Calculated properties

monoclinic Al₂Ga₂P₃Sb [Pm], Se substitutional on Sb, 1 out of 4 / DFT-PBEsol / substitution energy E_sub -0.35 eV
monoclinic BaGe₆ [P2₁/m], neutral B at an interstitial site, supercell of 28 atoms, under barium-rich conditions / DFT-PBEsol / E_f 1.94 eV
Ta5Nb4Pt [P4/mmm], (101) surface, 9.6 Å film / vdW-DF-cx / E_vac − E_F 3.14 eV
triclinic Ga₂MnS₂Se₂ [P1] / DFT-HSE06 / calculated widest band gap in the vicinity of the Fermi level 2.803 eV / calculated gap between the highest occupied and lowest unoccupied levels 2.803 eV / largest on-site spin moment 4.489 μB
cubic BaCaO₈Y₄ [F4̄3m] / SCAN0 (remark: doubtful: it includes the strain energy of another functional's geometry) / mixing enthalpy with respect to Fd3̄m BaY₂O₄ and Fd3̄m CaY₂O₄ 11.05 meV per atom
cristobalite-type GeO₂ [P4₁2₁2], Cd substitutional on Ge, doped with 6.25% cadmium / DFT-PBEsol / lattice constant a 4.964 Å / unit cell dimension c 7.301 Å / average nearest-neighbor distance at the 4-coordinate dopant site 2.064 Å / lattice volume change on a per-atom basis 0.782 %
tetragonal Pb₃S₄SeSn₂(100) slab [I4mm], thickness t = 4.2 Å / DFT-HSE06 / ionization potential 5.15 eV
rhombohedral CoLa₆PtRh₂ [R3], Pd substitutional on Rh (next to 1 Co and 6 La), 1 out of 8 / DFT-HSE06 / near-Fermi-level density of states (DOS, window half-width ≈ 0.4 eV) 0.580 states/eV per atom
monazite-type O₄SeSr(001) slab, thickness t = 6.9 Å / HSE12s / calculated band gap 6.31 eV
cubic AsPtSb(001) slab [P2₁3], thickness t = 12.4 Å / N12-SX (remark: doubtful: it includes the strain energy of another functional's geometry) / surface energy 1.08 J/m2
monoclinic BiSbSc₂Te₆ [Pm] / rVV10 / enthalpy of formation -0.67 eV atom⁻¹
tetragonal Ge₂NbSc₂Ta(001) slab [P4̄m2], thickness t = 22.1 Å / v2-sregTM / near-Fermi-level density of states (DOS, window half-width ≈ 0.2 eV) 0.871 states/eV per atom
Ti4Ru5Sn [P4/mmm], (110) surface, 8.7 Å film / MACE-MPA-0 (machine-learned potential) / surface energy 1.99 J/m2
Ti3InAl2 [P4/mmm] / PET-MAD-S 1.6 (machine-learned potential) / c44 89.76 GPa / isotropic Poisson ratio (VRH) 0.251 / polycrystalline P-wave velocity 6.136 km/s / S-wave velocity of the polycrystalline material 3.539 km/s / Debye temperature from elastic constants 454.3 K
TaPt6Al [P4/mmm], neutral Al-on-Pt antisite (next to 8 Pt and 4 Ta), 32-atom cell, from the pure elements / MS-PBEl (remark: doubtful: it includes the strain energy of another functional's geometry) / E_f 0.49 eV
trigonal CMo₂Pt(101̄0) slab [P3̄m1], thickness t = 7.5 Å / r2SCAN+SOC / surface energy 2.13 J/m2
As₂BaIr, (001)-oriented film, film thickness ~11 Å, plane indexed on the ordered lattice / DFT-PBEsol / E_vac − E_F 3.40 eV
hexagonal CZn [P6₃/mmc] / HISS / near-Fermi-level density of states (DOS, window half-width ≈ 0.4 eV) 0.115 states/eV per atom
orthorhombic AuBa₂Sn₃ [Fmmm], Sb substitutional on Sn (site 1 of 2), 1 out of 12 / DFT-r2SCAN / substitution energy E_sub -0.24 eV
tetragonal Al₃GaIn₂Sb₆ [P4̄m2] / WC / calculated widest band gap in the vicinity of the Fermi level 0.481 eV / calculated gap between the highest occupied and lowest unoccupied levels 0.481 eV
B1 PSc, Se substitutional on P, 1 out of 27 / DFT-HSE06 (remark: doubtful: it includes the strain energy of another functional's geometry) / substitution energy E_sub -1.05 eV
rhombohedral AuNa₂Rb₃Sb₂ [R3̄m] / DFT-r2SCAN / volume per atom 34.4 A^3/atom
tetragonal Ir₂RuSi₂Ta [I4mm] / r2SCAN+D3(BJ) (remark: doubtful: the average over energy may be far from the value at the Fermi level itself, and can even change the other way) / near-Fermi-level density of states (DOS, window half-width ≈ 0.4 eV) 0.245 states/eV per atom
cubic Cl₆FeFr₂Na [Fm3̄m], Mg substitutional on Fe, 1 out of 4 / MS1 (remark: doubtful: it includes the strain energy of another functional's geometry) / substitution energy E_sub -1.61 eV
orthorhombic Al₂CaSe₄ [Cccm] / SCAN+rVV10 / calculated widest band gap in the vicinity of the Fermi level 3.506 eV / calculated gap between the highest occupied and lowest unoccupied levels 3.506 eV
MoSi2-type PdTi₂, Y substitutional on Ti, 1 out of 18 / DFT-HSE06 / substitution energy E_sub 1.08 eV
orthorhombic Co₂Cr [Cmcm] / PBEsol+DMFT / long-time d-shell moment in the paramagnet (maximum over sites) 0.237 μB / largest instantaneous d-shell magnetic moment 2.035 μB / quasiparticle mass renormalisation 1.472
Ti3Se [P1], S substituting for Se, 1 in 8 / DFT-HSE06 / substitution energy E_sub -0.66 eV
monoclinic S₃TeZr₂ [C2/m], Sb substitutional on S (site 2 of 3), 1 out of 18 / HSE06+D3(BJ) / calculated gap between the highest occupied and lowest unoccupied levels 0.000 eV
hexagonal Ag₃In₂La(101̄0) slab [P6₃/mmc], thickness t = 4.1 Å / DFT-HSE06 (remark: doubtful: it includes the strain energy of another functional's geometry) / surface energy 0.82 J/m2
orthorhombic F₃OV [Cmc2₁], freestanding sheet, 1 ML / DFT (LDA) / ionization potential 10.22 eV
triclinic I₂S₂Zr [P1̄], freestanding sheet, 3-layer slab / HISS / calculated band gap 2.57 eV